Computed values

formula, symmetry, case, theory, p-orbital spin population in the atom's PAW sphere [electrons]
AlN, -, "Zn_Al-Ga_Al, charge 0, spin 1/2, about Cs symmetry, nucleus: N with 3 Al at 1.90 Å and 1 Zn at 2.21 Å, with the most spin", HSE06 hybrid DFT, 0.404
monoclinic HfO₂, "P2₁/c, monoclinic", "Liᵢ-Ti_Hf, charge -1, spin 1, about C1 symmetry, nucleus: Li with 5 O at 1.88 to 2.14 Å, 1 Ti at 2.31 Å and 1 Hf at 2.67 Å, part of the defect, 2.31 Å from the atom with the most spin", HSE06 hybrid DFT, 0.005
GaN, -, "Ca_Ga-Be_Ga, charge -1, spin 1/2, about C1 symmetry, nucleus: Be with 4 N at 1.79 to 1.81 Å, part of the defect, 1.8 Å from the atom with the most spin", HSE06 hybrid DFT, -0.007
h-BN, P63/mmc, "N on B's site next to interstitial H, at the measured lattice, charge 0, spin 1/2, about Cs symmetry, nucleus: N with 2 N at 1.40 Å, part of the defect and with the most spin", HSE06 hybrid DFT, 0.490
β-Ga2O3, C2/m, "Cl on O's site next to N on O's site, charge +1, spin 1/2, on the O site with 3 Ga at a mean 1.91 Å and the O site with 3 Ga at a mean 1.87 Å, about C1 symmetry, nucleus: O with 3 Ga at 1.80 to 1.95 Å, 2.97 Å from the atom with the most spin", HSE06 hybrid DFT, 0.016
α-Al₂O₃, -, "Zr_Al-F_O, charge -1, spin 1/2, about C1 symmetry, nucleus: O with 3 Al at 1.81 to 1.98 Å and 1 Zr at 2.15 Å, 2.15 Å from the atom with the most spin", HSE06 hybrid DFT, 0.017
MgO, Fm-3m, "Hg on Mg's site, charge +1, spin 1/2, about D4h symmetry, nucleus: O with 5 Mg at 2.09 to 2.17 Å and 1 Hg at 2.17 Å, 2.17 Å from the atom with the most spin, mean of 4 alike", HSE06 hybrid DFT, 0.164
monoclinic ZrO₂, "P2₁/c, monoclinic", "Mo_Zr center, charge -1, spin 3/2, about C1 symmetry, nucleus: O with 3 Zr at 2.13 to 2.26 Å and 1 Mo at 2.22 Å, 2.22 Å from the atom with the most spin", HSE06 hybrid DFT, 0.018